Calculations on sulfuryl azide fluoride (No. 9) (at 0.5 gigapascals) with PET-OMAD-S+D3(BJ) (machine-learned potential) yield a lowest zone-center optical phonon frequency (negative if imaginary) of 47.24 1/cm.
With DFT-LDA, we obtain for zirconium monogermanide (No. 225) a density of states N(E) averaged over approximately EF ± 0.2 eV of 0.246 states/eV per atom, a mean carrier speed at the Fermi energy of 4.799 10⁵ m/s, a polarization-averaged intraband plasma energy of 2.787 eV and a ρ × λ (directional average) of 33.07 10⁻¹⁶ Ω m².
Calculations on VW2 (I4/mmm) (+4.5% shear strain between [001] and [110]) with rev-vdW-DF2 yield a density of states N(E) averaged over approximately EF ± 0.2 eV of 0.466 states/eV per atom, a mean carrier speed at the Fermi energy of 6.748 10⁵ m/s, an elastic strain energy of 9.567 meV per atom and a shearing stress (τ) of 4.439 GPa.
With r2SCAN meta-GGA, we obtain for MgWSe₄ (No. 13) a density ρ of 6.112 g cm⁻³, a mean NN distance of 2.458 Å, an a-axis length of 5.935 Å, a b of 7.597 Å, a c of 6.315 Å and a conventional unit-cell parameter β of 90.63 deg.
With HSE06 hybrid DFT, we obtain for Ni₂PtAg₃Bi₆ (No. 148) a volume of 23.2 A^3/atom.
With DFT (PBEsol), we obtain for CaCu₃Si (No. 107) a B0 of 94 GPa.
Experimentally, CoNi3 (Fm-3m) has an ordered moment of 1.9 μB (for Co, neutron diffraction). With DFT (PBEsol), we obtain for CoNi3 (P4/mmm) a density of states N(E) averaged over approximately EF ± 0.4 eV of 1.278 states/eV per atom, a DOS spin polarization near EF of -62.40 % and a largest local spin magnetic moment μ_spin of 1.723 Bohr magnetons.
Calculations on MnAl (P4/mmm) with HSE06 hybrid DFT (remark: doubtful; without LO-TO splitting) yield a highest Γ-point phonon frequency of 282 1/cm.
With DFT (PBEsol), we obtain for BaLaCu₂As₂ (No. 164) a Poisson's ratio νH in the Hill approximation of 0.251, a longitudinal sound speed in the polycrystalline material of 4.460 km s⁻¹, an isotropic aggregate VS of 2.572 km s⁻¹ and a Debye temperature derived from elastic moduli of 301.6 K.
With LDA (VWN), we obtain for MgAg₂Cu (No. 139) (under biaxial strain of +2.4% in the (110) plane) a density of states N(E) averaged over approximately EF ± 0.2 eV of 0.302 states/eV per atom and a mean carrier speed at the Fermi energy of 12.02 10⁵ m/s.
When unstrained Ca2Sn (Pnma) is measured, the band gap is 0.9 eV (298 K). Calculations on cubic dicalcium stannide (uniaxial strain ε = +2% along [001]) with DD-RSH-CAM yield a calculated smallest direct gap of 1.073 eV.
Calculations on TaVNi₆ (No. 65) with HISS yield a volume of 11.2 A^3/atom.